Task: estimate the optB88-vdW//rev-vdW-DF2 result for the reaction Ni(CO)4(g) + 9 AlH(CH3)2(g) → NiAl3(s) + 6 Al(CH3)3(g) + 4 CO(g) + 9/2 H2(g) (remark: this method missed its lab check, putting depositions too far uphill).
Answer: electronic energy change of the reaction, ΔE -2.53 eV, Gibbs reaction energy at 200 °C, all gases at 1 bar each -4.40 eV, Gibbs reaction energy at 300 °C, all gases at 1 bar each -4.80 eV and Gibbs reaction energy at 400 °C, all gases at 1 bar each -5.18 eV

Q: What does r2SCAN+rVV10//rev-vdW-DF2 give for the reaction 1/2 [RuCl2(CO)3]2(g) + 2/3 AlH3(N(CH3)3)(g) → Ru(s) + 2/3 AlCl3(g) + 2/3 N(CH3)3(g) + 3 CO(g) + H2(g) (remark: this method missed its lab check, putting depositions too far uphill)?
A: The electronic energy change of the reaction, ΔE is 1.42 eV, the Gibbs reaction energy at 200 °C, all gases at 1 bar each is -1.65 eV, the Gibbs reaction energy at 300 °C, all gases at 1 bar each is -2.24 eV and the Gibbs reaction energy at 400 °C, all gases at 1 bar each is -2.82 eV.

Task: estimate the r2SCAN+rVV10//rev-vdW-DF2 result for the reaction Pt(acac)2(g) → Pt(s) + 9/2 C(s) + 2 CO2(g) + 7/2 CH4(g) (acac: acetylacetonate) (remark: this method missed its lab check, putting depositions too far uphill).
Answer: electronic energy change of the reaction, ΔE -3.88 eV, Gibbs reaction energy at 200 °C, all gases at 1 bar each -6.97 eV, Gibbs reaction energy at 300 °C, all gases at 1 bar each -7.55 eV and Gibbs reaction energy at 400 °C, all gases at 1 bar each -8.11 eV

Q: What does r2SCAN+rVV10//rev-vdW-DF2 give for the reaction MoCp(CO)2(NO)(g) + 4 H2(g) → Mo(s) + HCN(g) + 3 CO(g) + 3 CH4(g) (remark: this method missed its lab check, putting depositions too far uphill)?
A: The electronic energy change of the reaction, ΔE is -0.64 eV, the Gibbs reaction energy at 200 °C, all gases at 1 bar each is -2.09 eV, the Gibbs reaction energy at 300 °C, all gases at 1 bar each is -2.47 eV and the Gibbs reaction energy at 400 °C, all gases at 1 bar each is -2.82 eV.

Task: estimate the r2SCAN+rVV10//rev-vdW-DF2 result for the reaction Co(tmeda)Cl2(g) + 4/21 O3(g) → Co(s) + 6/7 tmeda(g) + 2/7 HCN(g) + 4/7 CO(g) + 2 HCl(g) (tmeda: tetramethylethylenediamine) (remark: this method missed its lab check, putting depositions too far uphill).
Answer: electronic energy change of the reaction, ΔE 1.57 eV, Gibbs reaction energy at 200 °C, all gases at 1 bar each -0.50 eV, Gibbs reaction energy at 300 °C, all gases at 1 bar each -0.86 eV and Gibbs reaction energy at 400 °C, all gases at 1 bar each -1.22 eV

Q: What does RPBE//rev-vdW-DF2 give for the reaction TiCpCl3(g) + 7/2 SiH3CH3(g) → TiSi2(s) + 3/2 SiCl2(g) + 17/4 C2H2(g) + 35/4 H2(g) (remark: this method missed its lab check, putting depositions too far uphill)?
A: The electronic energy change of the reaction, ΔE is 14.36 eV, the Gibbs reaction energy at 200 °C, all gases at 1 bar each is 6.95 eV, the Gibbs reaction energy at 300 °C, all gases at 1 bar each is 5.66 eV and the Gibbs reaction energy at 400 °C, all gases at 1 bar each is 4.36 eV.

Task: estimate the optB88-vdW//rev-vdW-DF2 result for the reaction Ni(acac)2(g) + SiH3N(CH3)2(g) → NiSi(s) + 2 Hacac(g) + CH3NCH2(g) + H2(g) (Hacac: acetylacetone (enol), acac: acetylacetonate) (remark: this method missed its lab check, putting depositions too far uphill).
Answer: electronic energy change of the reaction, ΔE 0.10 eV, Gibbs reaction energy at 200 °C, all gases at 1 bar each -1.42 eV, Gibbs reaction energy at 300 °C, all gases at 1 bar each -1.71 eV and Gibbs reaction energy at 400 °C, all gases at 1 bar each -2.00 eV

Q: What does r2SCAN+rVV10//rev-vdW-DF2 give for the reaction TaI5(g) + NH3(g) → TaN(s) + 3/2 H2(g) + 5/2 I2(g) (remark: this method missed its lab check, putting depositions too far uphill)?
A: The electronic energy change of the reaction, ΔE is 1.95 eV, the Gibbs reaction energy at 200 °C, all gases at 1 bar each is 0.60 eV, the Gibbs reaction energy at 300 °C, all gases at 1 bar each is 0.39 eV and the Gibbs reaction energy at 400 °C, all gases at 1 bar each is 0.19 eV.

Q: What does optB88-vdW//rev-vdW-DF2 give for the reaction MoF5(g) + 13 SiHCl3(g) → MoSi2(s) + 27/4 SiCl4(g) + 4 SiCl3F(g) + 1/4 SiF4(g) + 13/2 H2(g) (remark: this method missed its lab check, putting depositions too far uphill)?
A: The electronic energy change of the reaction, ΔE is -6.28 eV, the Gibbs reaction energy at 200 °C, all gases at 1 bar each is -7.27 eV, the Gibbs reaction energy at 300 °C, all gases at 1 bar each is -7.42 eV and the Gibbs reaction energy at 400 °C, all gases at 1 bar each is -7.59 eV.

Task: estimate the optB88-vdW//rev-vdW-DF2 result for the reaction 3 HfI4(g) + 9/2 N2H4(g) → Hf3N4(s) + 3/2 N2(g) + 2 NH3(g) + 12 HI(g) (remark: this method missed its lab check, putting depositions too far uphill).
Answer: electronic energy change of the reaction, ΔE 0.38 eV, Gibbs reaction energy at 200 °C, all gases at 1 bar each -6.09 eV, Gibbs reaction energy at 300 °C, all gases at 1 bar each -7.05 eV and Gibbs reaction energy at 400 °C, all gases at 1 bar each -8.02 eV

Q: What does optB88-vdW//rev-vdW-DF2 give for the reaction Ir(CH2CHCH2)(CO)3(g) + 1/4 N2H4(g) → Ir(s) + 3/2 C2H2(g) + 3 CO(g) + 3/2 H2(g) + 1/4 N2(g) (remark: this method missed its lab check, putting depositions too far uphill)?
A: The electronic energy change of the reaction, ΔE is 5.07 eV, the Gibbs reaction energy at 200 °C, all gases at 1 bar each is 1.16 eV, the Gibbs reaction energy at 300 °C, all gases at 1 bar each is 0.47 eV and the Gibbs reaction energy at 400 °C, all gases at 1 bar each is -0.22 eV.

Q: What does r2SCAN+rVV10//rev-vdW-DF2 give for the reaction ZrCl4(g) + 4 SiH2I2(g) → ZrSi2(s) + 2 SiCl2(g) + 4 H2(g) + 8 I(g) (remark: this method missed its lab check, putting depositions too far uphill)?
A: The electronic energy change of the reaction, ΔE is 17.93 eV, the Gibbs reaction energy at 200 °C, all gases at 1 bar each is 13.28 eV, the Gibbs reaction energy at 300 °C, all gases at 1 bar each is 12.35 eV and the Gibbs reaction energy at 400 °C, all gases at 1 bar each is 11.41 eV.

Task: estimate the RPBE//rev-vdW-DF2 result for the reaction Zr(N(CH3)2)3Cp(g) + 39/8 [Al(CH3)2Cl]2(g) → ZrAl3(s) + 7/2 Al(CH3)2Cp(g) + 13/4 AlCl3(g) + 3 CH3NCH2(g) + 14 H2(g) (remark: this method missed its lab check, putting depositions too far uphill).
Answer: electronic energy change of the reaction, ΔE 16.69 eV, Gibbs reaction energy at 200 °C, all gases at 1 bar each 3.73 eV, Gibbs reaction energy at 300 °C, all gases at 1 bar each 1.60 eV and Gibbs reaction energy at 400 °C, all gases at 1 bar each -0.54 eV

Task: estimate the rev-vdW-DF2 result for the reaction TiF4(g) + N2H4(g) → TiN(s) + 1/2 N2(g) + 4 HF(g) (remark: this method missed its lab check, putting depositions too far uphill).
Answer: electronic energy change of the reaction, ΔE 1.67 eV, Gibbs reaction energy at 200 °C, all gases at 1 bar each -0.02 eV, Gibbs reaction energy at 300 °C, all gases at 1 bar each -0.32 eV and Gibbs reaction energy at 400 °C, all gases at 1 bar each -0.64 eV

Task: estimate the optB88-vdW//rev-vdW-DF2 result for the reaction 2 Co(acac)3(g) + 11 Si2Cl6(g) → Co2Si(s) + 21 SiCl2(g) + 9 C2H2(g) + 12 CO(g) + 24 HCl(g) (acac: acetylacetonate) (remark: this method missed its lab check, putting depositions too far uphill).
Answer: electronic energy change of the reaction, ΔE 88.28 eV, Gibbs reaction energy at 200 °C, all gases at 1 bar each 42.50 eV, Gibbs reaction energy at 300 °C, all gases at 1 bar each 34.14 eV and Gibbs reaction energy at 400 °C, all gases at 1 bar each 25.83 eV

Task: estimate the optB88-vdW//rev-vdW-DF2 result for the overall reaction WCl6(g) + 6 HI(g) → W(s) + 3 I2(g) + 6 HCl(g) (remark: this method missed its lab check, putting depositions too far uphill).
Answer: electronic energy change of the reaction, ΔE 1.55 eV, Gibbs reaction energy at 200 °C, all gases at 1 bar each 0.34 eV, Gibbs reaction energy at 300 °C, all gases at 1 bar each 0.07 eV and Gibbs reaction energy at 400 °C, all gases at 1 bar each -0.20 eV

Q: What does r2SCAN+rVV10//rev-vdW-DF2 give for the conversion of TiI4(g) + 2 SiH3N(CH3)2(g) into TiSi(s) + SiI4(g) + 2 HN(CH3)2(g) + 2 H2(g) (remark: this method missed its lab check, putting depositions too far uphill)?
A: The electronic energy change of the reaction, ΔE is 0.70 eV, the Gibbs reaction energy at 200 °C, all gases at 1 bar each is -0.17 eV, the Gibbs reaction energy at 300 °C, all gases at 1 bar each is -0.36 eV and the Gibbs reaction energy at 400 °C, all gases at 1 bar each is -0.55 eV.

Q: What does RPBE//rev-vdW-DF2 give for the reaction 31 Ni(CH2CHCH2)2(g) + 6 Si2Cl6(g) + 18 H2(g) → Ni31Si12(s) + 31 CH3CHCH2(g) + 31 CH2CCH2(g) + 36 HCl(g) (remark: this method missed its lab check, putting depositions too far uphill)?
A: The electronic energy change of the reaction, ΔE is 7.97 eV, the Gibbs reaction energy at 200 °C, all gases at 1 bar each is -29.34 eV, the Gibbs reaction energy at 300 °C, all gases at 1 bar each is -36.69 eV and the Gibbs reaction energy at 400 °C, all gases at 1 bar each is -43.93 eV.

Q: What does optB88-vdW//rev-vdW-DF2 give for the reaction Cu(hfac)(cod)(g) + 3 AlH3(N(CH3)3)(g) → CuAl2(s) + AlH2(hfac)(g) + cod(g) + 3 N(CH3)3(g) + 7/2 H2(g) (cod: 1,5-cyclooctadiene, hfac: hexafluoroacetylacetonate) (remark: this method missed its lab check, putting depositions too far uphill)?
A: The electronic energy change of the reaction, ΔE is -0.95 eV, the Gibbs reaction energy at 200 °C, all gases at 1 bar each is -3.93 eV, the Gibbs reaction energy at 300 °C, all gases at 1 bar each is -4.50 eV and the Gibbs reaction energy at 400 °C, all gases at 1 bar each is -5.08 eV.

Q: What does optB88-vdW//rev-vdW-DF2 give for the net deposition reaction ZrCl4 (g) + 6 Al(CH3)3 (g) -> ZrAl2 (s) + 4 Al(CH3)2Cl (g) + 10 CH3 (g) (remark: this method missed its lab check, putting depositions too far uphill)?
A: The electronic energy change of the reaction, ΔE is 17.07 eV, the Gibbs reaction energy at 200 °C, all gases at 1 bar each is 11.81 eV, the Gibbs reaction energy at 300 °C, all gases at 1 bar each is 10.88 eV and the Gibbs reaction energy at 400 °C, all gases at 1 bar each is 9.96 eV.

Q: What does r2SCAN+rVV10//rev-vdW-DF2 give for the reaction Pt(acac)2(g) + 6/5 (CH3)2NNH2(g) → Pt(s) + 6/5 CH3NCH2(g) + 12/5 C2H2(g) + 6/5 HCN(g) + 4 CO(g) + 29/5 H2(g) (acac: acetylacetonate) (remark: this method missed its lab check, putting depositions too far uphill)?
A: The electronic energy change of the reaction, ΔE is 14.31 eV, the Gibbs reaction energy at 200 °C, all gases at 1 bar each is 3.72 eV, the Gibbs reaction energy at 300 °C, all gases at 1 bar each is 1.91 eV and the Gibbs reaction energy at 400 °C, all gases at 1 bar each is 0.08 eV.

Task: estimate the r2SCAN+rVV10//rev-vdW-DF2 result for the reaction Ni(EtCp)2(g) + 14 O2(g) → Ni(s) + 14 CO2(g) + 9 H2(g) (remark: this method missed its lab check, putting depositions too far uphill).
Answer: electronic energy change of the reaction, ΔE -53.63 eV, Gibbs reaction energy at 200 °C, all gases at 1 bar each -58.96 eV, Gibbs reaction energy at 300 °C, all gases at 1 bar each -59.81 eV and Gibbs reaction energy at 400 °C, all gases at 1 bar each -60.70 eV

Q: What does RPBE//rev-vdW-DF2 give for the reaction 2 Ni(PF3)4(g) + 3 AlI3(g) + 9/2 H2(g) → Ni2Al3(s) + 8 PF3(g) + 9 HI(g) (remark: this method missed its lab check, putting depositions too far uphill)?
A: The electronic energy change of the reaction, ΔE is 7.96 eV, the Gibbs reaction energy at 200 °C, all gases at 1 bar each is 1.71 eV, the Gibbs reaction energy at 300 °C, all gases at 1 bar each is 0.56 eV and the Gibbs reaction energy at 400 °C, all gases at 1 bar each is -0.58 eV.

Q: What does RPBE//rev-vdW-DF2 give for the reaction 1/2 Ni(s) + CH3CH2I(g) → 1/2 NiI2(s) + 3/4 C(s) + 5/4 CH4(g) (remark: not checked against measurements)?
A: The electronic energy change of the reaction, ΔE is -0.65 eV, the Gibbs reaction energy at 200 °C, all gases at 1 bar each is -0.67 eV, the Gibbs reaction energy at 300 °C, all gases at 1 bar each is -0.67 eV and the Gibbs reaction energy at 400 °C, all gases at 1 bar each is -0.67 eV.

Task: estimate the r2SCAN+rVV10//rev-vdW-DF2 result for the reaction Sc(Me-amd)Cp2(g) + 3 [AlCl3]2(g) + 8 H2(g) → Al3Sc(s) + Al(Me-amd)Cl2(g) + 2 AlCp(g) + 16 HCl(g) (Me-amd: N,N'-dimethylacetamidinate) (remark: this method missed its lab check, putting depositions too far uphill).
Answer: electronic energy change of the reaction, ΔE 23.66 eV, Gibbs reaction energy at 200 °C, all gases at 1 bar each 18.42 eV, Gibbs reaction energy at 300 °C, all gases at 1 bar each 17.35 eV and Gibbs reaction energy at 400 °C, all gases at 1 bar each 16.31 eV

Q: What does RPBE//rev-vdW-DF2 give for the reaction Ru(Me-amd)2(CO)2(g) + Al(C2H5)3(g) → RuAl(s) + 5 C2H4(g) + 4 HCN(g) + 2 CO(g) + 9/2 H2(g) (Me-amd: N,N'-dimethylacetamidinate) (remark: this method missed its lab check, putting depositions too far uphill)?
A: The electronic energy change of the reaction, ΔE is 8.90 eV, the Gibbs reaction energy at 200 °C, all gases at 1 bar each is -1.75 eV, the Gibbs reaction energy at 300 °C, all gases at 1 bar each is -3.63 eV and the Gibbs reaction energy at 400 °C, all gases at 1 bar each is -5.49 eV.

Q: What does rev-vdW-DF2 give for the reaction Rh(hfac)(CO)2(g) + 1/2 CH3OH(g) → Rh(s) + 1/2 Hhfac(g) + CF3CHO(g) + 1/4 C2H4(g) + 5/2 CO(g) (Hhfac: hexafluoroacetylacetone (enol), hfac: hexafluoroacetylacetonate) (remark: this method missed its lab check, putting depositions too far uphill)?
A: The electronic energy change of the reaction, ΔE is 2.46 eV, the Gibbs reaction energy at 200 °C, all gases at 1 bar each is 0.14 eV, the Gibbs reaction energy at 300 °C, all gases at 1 bar each is -0.30 eV and the Gibbs reaction energy at 400 °C, all gases at 1 bar each is -0.73 eV.

Task: estimate the RPBE//rev-vdW-DF2 result for the reaction HfI4(g) + 4/3 Si3H8(g) → HfSi2(s) + 2 SiI2(g) + 16/3 H2(g) (remark: this method missed its lab check, putting depositions too far uphill).
Answer: electronic energy change of the reaction, ΔE 3.05 eV, Gibbs reaction energy at 200 °C, all gases at 1 bar each 0.12 eV, Gibbs reaction energy at 300 °C, all gases at 1 bar each -0.42 eV and Gibbs reaction energy at 400 °C, all gases at 1 bar each -0.97 eV

Task: estimate the optB88-vdW//rev-vdW-DF2 result for the reaction Cu(acac)2(g) + [Al(N(CH3)2)3]2(g) → Cu(s) + 2 Al(N(CH3)2)2(acac)(g) + 2 CH3NCH2(g) + H2(g) (acac: acetylacetonate) (remark: this method missed its lab check, putting depositions too far uphill).
Answer: electronic energy change of the reaction, ΔE 0.01 eV, Gibbs reaction energy at 200 °C, all gases at 1 bar each -2.77 eV, Gibbs reaction energy at 300 °C, all gases at 1 bar each -3.26 eV and Gibbs reaction energy at 400 °C, all gases at 1 bar each -3.75 eV